First-principles data

According to r2SCAN, Mg4CuGa5 (I4) has an average net Bader charge per Mg atom of 1.52 e, an average net Bader charge per Cu atom of -1.00 e and an average net Bader charge per Ga atom of -1.01 e.
According to r2SCAN, Au4 Mg7 Sr3 (#12) has an average net Bader charge per Sr atom of 1.33 e, an average net Bader charge per Mg atom of 1.13 e and an average net Bader charge per Au atom of -2.97 e.
According to r2SCAN, TlIn4S5Br (P21/m) has an average net Bader charge per Tl atom of 0.69 e, an average net Bader charge per In atom of 1.21 e, an average net Bader charge per S atom of -0.98 e and an average net Bader charge per Br atom of -0.62 e.
According to r2SCAN+rVV10, La1 Na3 Te6 Y2 (#12) has an average net Bader charge per Na atom of 0.86 e, an average net Bader charge per La atom of 1.75 e, an average net Bader charge per Y atom of 1.88 e and an average net Bader charge per Te atom of -1.35 e.
According to r2SCAN, Cd3 Sn3 Th2 (#47) has an average net Bader charge per Th atom of 1.47 e, an average net Bader charge per Cd atom of -0.30 e and an average net Bader charge per Sn atom of -0.68 e.
At the r2SCAN level, Li3U2PuS6 (C2/m) shows an average net Bader charge per Li atom of 0.91 e, an average net Bader charge per U atom of 1.93 e, an average net Bader charge per Pu atom of 1.68 e and an average net Bader charge per S atom of -1.38 e.
According to r2SCAN, BaBiO(AsO4) (C2/m) has an average net Bader charge per Ba atom of 1.64 e, an average net Bader charge per Bi atom of 1.96 e, an average net Bader charge per As atom of 2.78 e and an average net Bader charge per O atom of -1.28 e.
At the r2SCAN+U level, Na1 O12 P3 V3 (#46) shows an average net Bader charge per Na atom of 0.92 e, an average net Bader charge per V atom of 1.90 e, an average net Bader charge per P atom of 3.87 e and an average net Bader charge per O atom of -1.52 e.
According to r2SCAN+rVV10, Ag1 Se3 Te1 (#12) has an average net Bader charge per Ag atom of 0.34 e, an average net Bader charge per Te atom of 0.59 e and an average net Bader charge per Se atom of -0.31 e.
At the r2SCAN level, Al1 Ca2 Cu2 (#15) shows an average net Bader charge per Ca atom of 1.32 e, an average net Bader charge per Cu atom of -1.33 e and an average net Bader charge per Al atom of 0.02 e.
According to r2SCAN, Ag2 Bi1 Pu1 Se4 (#10) has an average net Bader charge per Ag atom of 0.41 e, an average net Bader charge per Bi atom of 1.13 e, an average net Bader charge per Pu atom of 1.72 e and an average net Bader charge per Se atom of -0.92 e.
At the r2SCAN level, Au7 In3 (#165) shows an average net Bader charge per Au atom of -0.38 e and an average net Bader charge per In atom of 0.88 e.
According to r2SCAN, Ca1 In1 Y1 (#194) has an average net Bader charge per Ca atom of 1.23 e, an average net Bader charge per Y atom of 1.34 e and an average net Bader charge per In atom of -2.56 e.
At the r2SCAN level, CaCo4Sb12 (Im-3) shows an average net Bader charge per Ca atom of 1.40 e, an average net Bader charge per Co atom of -0.21 e and an average net Bader charge per Sb atom of -0.05 e.
At the r2SCAN level, Ag1 Mg3 Y3 Zn2 (#189) shows an average net Bader charge per Y atom of 1.50 e, an average net Bader charge per Mg atom of 1.23 e, an average net Bader charge per Ag atom of -3.10 e and an average net Bader charge per Zn atom of -2.54 e.
According to r2SCAN, C2 Ga2 Mo1 Ta3 (#156) has an average net Bader charge per Ta atom of 1.35 e, an average net Bader charge per Mo atom of 0.88 e, an average net Bader charge per Ga atom of -0.58 e and an average net Bader charge per C atom of -1.88 e.
At the r2SCAN level, Mg1 N6 Sc2 Zr3 (#12) shows an average net Bader charge per Mg atom of 1.72 e, an average net Bader charge per Sc atom of 1.81 e, an average net Bader charge per Zr atom of 2.15 e and an average net Bader charge per N atom of -1.97 e.
At the r2SCAN level, Ca2TiNi3As4 (P-4m2) shows an average net Bader charge per Ca atom of 1.41 e, an average net Bader charge per Ti atom of 1.35 e, an average net Bader charge per Ni atom of -0.22 e and an average net Bader charge per As atom of -0.88 e.
At the r2SCAN level, F4 La1 Rb1 (#62) shows an average net Bader charge per Rb atom of 0.90 e, an average net Bader charge per La atom of 2.37 e and an average net Bader charge per F atom of -0.82 e.
At the r2SCAN level, Co1 P1 Sc1 (#11) shows an average net Bader charge per Sc atom of 1.55 e, an average net Bader charge per Co atom of -0.17 e and an average net Bader charge per P atom of -1.38 e.
According to r2SCAN, Ca3 N8 Nb3 Ti1 (#166) has an average net Bader charge per Ca atom of 1.43 e, an average net Bader charge per Ti atom of 2.03 e, an average net Bader charge per Nb atom of 2.35 e and an average net Bader charge per N atom of -1.67 e.
At the r2SCAN level, Ru2AlSi (P4/mmm) shows an average net Bader charge per Ru atom of -1.48 e, an average net Bader charge per Al atom of 2.11 e and an average net Bader charge per Si atom of 0.84 e.
According to r2SCAN+rVV10, C15H17N3O3S (P-1) has an average net Bader charge per C atom of 0.32 e, an average net Bader charge per H atom of 0.10 e, an average net Bader charge per O atom of -1.18 e, an average net Bader charge per N atom of -0.98 e and an average net Bader charge per S atom of -0.08 e.
At the r2SCAN level, Ac1 F6 H2 Na1 (#15) shows an average net Bader charge per Na atom of 0.92 e, an average net Bader charge per Ac atom of 2.51 e, an average net Bader charge per H atom of 0.74 e and an average net Bader charge per F atom of -0.82 e.
According to r2SCAN, Ag1 Ge2 In1 O6 (#15) has an average net Bader charge per Ag atom of 0.70 e, an average net Bader charge per In atom of 2.04 e, an average net Bader charge per Ge atom of 2.45 e and an average net Bader charge per O atom of -1.27 e.
At the r2SCAN level, ErCoGe2 (Cmcm) shows an average net Bader charge per Er atom of 1.65 e, an average net Bader charge per Co atom of -0.58 e and an average net Bader charge per Ge atom of -0.53 e.
At the r2SCAN level, Ba2AgAu4Ge3 (P-4m2) shows an average net Bader charge per Ba atom of 1.34 e, an average net Bader charge per Ag atom of -0.02 e, an average net Bader charge per Au atom of -0.73 e and an average net Bader charge per Ge atom of 0.09 e.
At the r2SCAN level, Cu3Au13 (Amm2) shows an average net Bader charge per Cu atom of 0.41 e and an average net Bader charge per Au atom of -0.09 e.
According to r2SCAN, Au5Sb3 (P4/mmm) has an average net Bader charge per Au atom of -0.27 e and an average net Bader charge per Sb atom of 0.46 e.
At the r2SCAN+U level, CuNi2F6 (P42/mnm) shows an average net Bader charge per Cu atom of 1.47 e, an average net Bader charge per Ni atom of 1.51 e and an average net Bader charge per F atom of -0.75 e.
At the r2SCAN level, O8 Pt4 Rb1 (#166) shows an average net Bader charge per Rb atom of 0.92 e, an average net Bader charge per Pt atom of 1.49 e and an average net Bader charge per O atom of -0.86 e.
According to r2SCAN, C3 Cu3 Mn2 Sc4 (#15) has an average net Bader charge per Sc atom of 1.63 e, an average net Bader charge per Mn atom of 0.80 e, an average net Bader charge per Cu atom of -0.85 e and an average net Bader charge per C atom of -1.86 e.